First-principles data

We ran HSE06 on r2SCAN geometries on a Zn atom (bonded to 4 O; 4.00 Å from the defect) at an O vacancy with one H 2.1 Å away (charge -1; as H on metal; the missing O was bonded to 1 Ga and 2 Zn; the metals nearest to the vacant site are Ga at 1.5 Å, Zn at 1.6 Å, Zn at 1.9 Å, Ga at 3.3 Å and Zn at 3.4 Å) in amorphous In-Ga-Zn oxide (In:Ga:Zn = 1:1:4) (remark: such values missed their lab check; a learned potential made the glass; it may ionize in a larger cell; metals trap two of the electrons, and in HSE06 such forms are almost never as stable as charge +1) and found that its ⁶⁷Zn quadrupolar coupling constant C_Q is 13.9 MHz.
We ran HSE06 on r2SCAN geometries on a Zn atom (bonded to 4 O; 3.32 Å from the defect) at an O vacancy (charge 0; the missing O was bonded to 1 In, 1 Ga and 2 Zn; nearest metals Ga at 1.4 Å, Zn at 1.6 Å, Zn at 1.7 Å, In at 2.7 Å and Zn at 3.3 Å) in amorphous In-Ga-Zn-O (In:Ga:Zn = 5:1:6) (remark: such values missed their lab check; a learned potential made the glass; the sign means little, as η is near 1) and found that its ⁶⁷Zn quadrupolar coupling constant C_Q is 17.4 MHz.
When a Zn atom (bonded to 4 O; 3.78 Å from the defect) at an O vacancy (charge 0; the missing O was bonded to 3 Ga; nearest metals Ga at 1.5 Å, Ga at 1.9 Å, Ga at 2.2 Å, Ga at 3.1 Å and Zn at 3.4 Å) in a-Ga-Zn-O (cation ratio Ga:Zn = 2:1) is calculated with HSE06 on r2SCAN geometries (remark: such values missed their lab check; a learned potential made the glass; includes a lasting rearrangement of the glass), the ⁶⁷Zn quadrupolar coupling constant C_Q is 29.1 MHz.
When a Zn atom (bonded to 5 O; 3.70 Å from the defect) at interstitial H (charge +1; as a hydroxyl; nearest metals In at 2.5 Å, Ga at 2.5 Å, Zn at 2.9 Å, In at 2.9 Å and In at 3.1 Å) in amorphous In-Ga-Zn-O (In:Ga:Zn = 5:1:3) is calculated with DFT-r2SCAN (remark: such values missed their lab check; a learned potential made the glass; includes a lasting rearrangement of the glass), the ⁶⁷Zn quadrupolar coupling constant C_Q is 10.7 MHz and the ηQ is 0.52.
When a Zn atom (bonded to 4 O at 1.90 to 2.01 Å) in amorphous In-Ga-Zn-O (In:Ga:Zn = 1:1:2) (no defects, quench #7) is calculated with r2SCAN with semicore states (remark: such values missed their lab check; a learned potential made the glass), the ⁶⁷Zn quadrupolar coupling constant C_Q is 13.6 MHz.
When a Zn atom (neighbours O at 1.91, 1.92, 2.11 and 2.13 Å; nearest metal Ga at 2.88 Å; 3.93 Å from the defect) at an O vacancy (charge +2; the missing O was bonded to 1 In, 1 Ga and 2 Zn; nearest metals Zn at 2.2 Å, Ga at 2.3 Å, Zn at 2.4 Å, In at 2.6 Å and Zn at 3.4 Å) in amorphous In-Ga-Zn oxide (In:Ga:Zn = 2:1:3) is calculated with HSE06 on r2SCAN geometries (remark: such values missed their lab check; a learned potential made the glass), the ⁶⁷Zn quadrupolar coupling constant C_Q is 32.1 MHz and the ηQ is 0.59.
When a Zn atom (bonded to 4 O at 1.91 to 2.07 Å) in amorphous In-Zn oxide (In:Zn = 2:1) (defect-free, quenched sample 3) is calculated with r2SCAN with semicore states (remark: such values missed their lab check; a learned potential made the glass), the ⁶⁷Zn quadrupolar coupling constant C_Q is -16.0 MHz.
When a Zn atom (bonded to 4 O; 3.61 Å from the defect) at interstitial H (charge -1; as H on metal; nearest metals Ga at 1.6 Å, Ga at 1.9 Å, Zn at 3.1 Å, In at 3.1 Å and Ga at 3.4 Å) in amorphous In-Ga-Zn-O (In:Ga:Zn = 2:1:2) is calculated with DFT-r2SCAN (remark: such values missed their lab check; a learned potential made the glass; usually not the lowest form at this charge; includes a lasting rearrangement of the glass), the ⁶⁷Zn quadrupolar coupling constant C_Q is 16.9 MHz and the ηQ is 0.55.